Calculations on Na₄Ce₃PaSe₈ in R3̄m, rhombohedral with r²SCAN+rVV10 yield a formation enthalpy of -1.82 eV per atom.